According to CCSD(T)//ωB97X-D3(BJ), gaseous SH(OEt) (name: ethoxohydridosulfur) (remark: not checked against measurements) has a VIE of 9.47 eV, an adiabatic IP of 8.72 eV, an electron affinity E(optimized neutral) − E(optimized anion) of 0.23 eV and a negative-ion vertical detachment energy of 2.26 eV. According to HSE06-D3(BJ)//r2SCAN+rVV10, the reaction O-H* + SiMe3(NEt2) → O-SiMe3* + HNEt2 (first ligand exchange) on hydroxylated monoclinic HfO2(-111) with 2.3 terminal and 2.3 bridging OH/nm² (1.31 nm² cell) (remark: not checked against measurements) has an E_ads before reaction (negative = bound) of -1.20 eV, a reaction energy after desorption of the gaseous product, relative to the separated reactants of -1.06 eV, an E(separated products, best site found) − E(separated reactants) of -1.25 eV, a ΔE_rxn from the separated reactants to the adsorbed products, prior to desorption of -1.51 eV and a desorption energy of the gaseous product of 0.45 eV. According to binary-encounter-Bethe (BEB) theory on Hartree-Fock orbitals with an ωB97M-V threshold, gaseous GeF3Br (name: bromotrifluorogermane) (remark: not checked against measurements) has a maximum total electron-impact ionization cross section of 8.33 Å² and an energy of the electron-impact ionisation cross-section maximum of 92 eV. According to B3LYP-D4/C-PCM, the fourth transition state in the aqueous oxidation of the Ge-Si bond of Ge(OSiH3)3-SiH3 (a cluster model of SiGe under its native oxide) by HO2⁻ (3 further explicit waters, etchant at 1 mol/L, multistep oxidation; at this point: Ge-O forms and O-O breaks) has a length of the Ge–Si bond to the leaving group of 4.794 Å, an unsigned wavenumber of the imaginary mode of 433 cm-1, an interatomic distance r(Ge-O) for the developing bond of 2.396 Å and an angle between the forming bond and the leaving-group bond of 17 degrees. According to ωB97M-V//ωB97X-D3(BJ), rearranged CoCl2(OH)⁺ → CoCl(OH) + Cl⁺ (gas phase) (remark: not checked against measurements; unsure, as CCSD(T) disagrees) has an energy of dissociation at 0 K of 4.47 eV. At the LC-ωPBE-D3(BJ)/SMD//B3LYP-D4 with no outer waters level, the aqueous conversion of [WO2(C2H3O2)(OH)2(H2O)]⁻ (distorted octahedral, singlet, ligand bound by 1 carboxyl O) to [WO2(C2H3O2)(OH)2]⁻ (trigonal bipyramidal, singlet, ligand bound by 1 carboxyl O) (balanced by liquid water; ligand, in any protonation state: acetate) (remark: not checked against measurements) shows a standard free energy change ΔG° at 25 °C of -2.5 kJ/mol. According to r2SCAN + transition-state theory with a kT/h prefactor, a vacant N site near the interface of Si3N4 on both polar faces of GaN (1.8 Å into the amorphous Si3N4 from interface 2, the N face, (000-1), of GaN against Si3N4, total charge +2, reaction: H in the N vacancy → the vacancy + H on a nearby anion) (remark: one path at one site in one model; not checked against measurements) has a log10 of the ZPE-corrected forward rate constant in s⁻¹ at 125 °C of -24.8, a log10 of the ZPE-corrected forward rate constant in s⁻¹ at 400 °C of -9.1, a base-10 logarithm of the reverse rate constant (s⁻¹) including zero-point energy at 125 °C of -0.3 and a base-10 logarithm of the reverse rate constant (s⁻¹) including zero-point energy at 400 °C of 5.3. According to optB88-vdW//rev-vdW-DF2, the dissociation of adsorbed SiHOH into adsorbed SiOH and H on Mo(110) (remark: not checked against measurements) has a ΔE_rxn (species adsorbed separately) of -0.38 eV. At the HSE06 level, an O vacancy holding one H in amorphous In-Ga oxide (In:Ga = 1:2) (remark: a learned potential made the glass; not checked against measurements; the RPA puts such levels lower in energy; some of its traps are shallow in r2SCAN, and may ionise in a larger cell) shows a standard deviation of the ε(+1/-1) transition level across defect sites of 0.30 eV and a transition energy E(+1/-1), standard deviation over sites, after any downhill jump in each charge state of 0.27 eV. At the PBEsol ΔSCF on r2SCAN+rVV10 geometries level, an O atom (in C2H5O2; bonded to C, and to Si of the surface) of reacted acetic acid (turned into C2H5O2 (with H from the slab, on Si)) on H-terminated Si(110) (one H per top-layer Si atom) (coverage 0.80 per nm²) (remark: other products may be lower) shows a BE(O 1s) relative to E_vac of the surface prior to adsorption (single-line experimental calibration) of 536.35 eV. At the binary-encounter-Bethe (BEB) theory on Hartree-Fock orbitals with an ωB97M-V threshold level, gaseous CoH(chd) (name: (1,3-cyclohexadiene)hydridocobalt) (remark: not checked against measurements; Hartree-Fock's electronic state may differ from DFT's) shows a 8 eV total electron ionisation (EI) cross-section of 0.0465 Å², a 10 eV total electron ionisation (EI) cross-section of 0.428 Å², a 12 eV total electron ionisation (EI) cross-section of 1.17 Å², a 15 eV total electron ionisation (EI) cross-section of 2.66 Å², a 20 eV total electron ionisation (EI) cross-section of 5.84 Å² and a 30 eV total electron ionisation (EI) cross-section of 10.8 Å². According to PBEsol on HSE06 geometries, the Os_{Ga} defect in InGaZnO4 [P2/m] (Ga and Zn ordered in rows, charge +2, spin 1/2, about Cs symmetry, nucleus: O with 1 Os at 1.82 Å, 1 Ga at 2.01 Å and 1 Zn at 2.15 Å, 1.82 Å from the atom with the most spin, mean of 2 alike) has an a_iso(¹⁷O) of -2.87 MHz, a ¹⁷O anisotropic HFCC A_aniso (A∥ = A_iso + 2A_aniso) of -19.9 MHz, a ¹⁷O quadrupole coupling constant of 6.45 MHz and a spin density integrated over the atom's Voronoi cell of 0.118 electrons. According to r2SCAN+rVV10, a Si atom (in C2H6Si; bonded to 2 C, and to 2 Co of the surface) of the adsorbed product of the step SiMe3* → SiMe2* + Me* (earlier: SiMe3(NMe2) dissociates at its bond to NMe2) on clean Co(0001) surface (coverage 1.19 per nm²) (remark: the product may have lower forms) has a distance from Si to its nearest bonded C neighbour of 1.89 Å, a distance from Si to its farthest bonded C neighbor of 1.90 Å, a minimum Si–Co bond distance to the substrate of 2.28 Å, a maximum bond length r_max(Si–Co_surf) of 2.29 Å and a height above the topmost non-hydrogen atom of the adsorbate-free surface of 1.9 Å. According to transition-state theory on ωB97M-V//r2SCAN+rVV10, dicarbonyl(cyclopentadienyl)(ethyl)ruthenium adsorbed on a full inhibitor layer of acetic acid (bound by AcOH + OH* → C2H3O2* + H2O; 0.7 per nm²) on methylated a-SiO2 slab modeling SiOCH, bearing 2.8 Si-CH3 groups and 1.4 OH groups per nm² (1.45 nm² cell) (remark: not checked against measurements; one patch of a glass that a learned potential made; the slab may have a lower form; with estimated vibrations) has a base-10 logarithm of the rate constant for desorption of the intact molecule in s⁻¹ at 150 °C of 11.7 and a base-10 logarithm of the rate constant for desorption of the intact molecule in s⁻¹ at 250 °C of 12.9. At the rev-vdW-DF2 level, the reaction Al(CH3CH(CH2)CH3)(acac)* → Al(CH3CH(CH2)CH3)* + acac* on Al-terminated RuAl(100) (acac: acetylacetonate) (remark: DFT didn't follow the whole path) shows an Al-O bond length in the transition state (breaking bond) of 2.81 Å, an abs(ν_imag) at the TS, rigid slab of 149 cm-1, a total net Bader charge of the adsorbed species in the TS geometry of -1.57 e and a ΔE_ZPE‡ for the forward reaction of -0.05 eV. At the LAK on r2SCAN geometries level, ZnO (space group P63mc) doped with 2.6×10²¹ cm⁻³ Br (6.25% of the O sublattice) (periodic array of neutral dopants, at the undoped r2SCAN lattice, no spin-orbit coupling) (remark: the same calculation in HSE06 missed its lab check) shows an absorption-edge blueshift of the pristine host in the rigid-band approximation (RBA) at equivalent electron doping of 1.965 eV, an optical effective mass of the undoped host in the rigid-band approximation at the same electron concentration of 0.579 m_0 and an unscreened plasmon energy of the undoped host at matched electron density in the rigid-band approximation (RBA) of 2.51 eV.